DFT results

| compound | symmetry | theory | bulk modulus [GPa] |
|---|---|---|---|
| beta-TiFeH | Pmma | DFT (r2SCAN) | 134 |
| SrIn₂(P₂O₇)₂ | C2/c | DFT (r2SCAN) | 85 |
| SrMnSbF | P4/nmm | DFT (r2SCAN) | 50 |
| Co₂O₃F | Cmce | r²SCAN+U | 192 |
| HoNiAl₂ | Cmcm | DFT (r2SCAN) | 101 |
| Sr2Ir2O7 | Fd-3m | DFT (r2SCAN) | 172 |
| C₈H₁₄N₄OS | P1̄ | r²SCAN+rVV10 | 12 |
| NdRh₄B₄ | P4₂/nmc | DFT (r2SCAN) | 237 |